formula & symmetry & case & functional & remark & highest Γ-point phonon frequency [1/cm] \\
\hline
tetragonal intermetallic NaGa$_4$ & I4/mmm & +0.5% [001] uniaxial strain & AM05 & without LO-TO splitting & 250 \\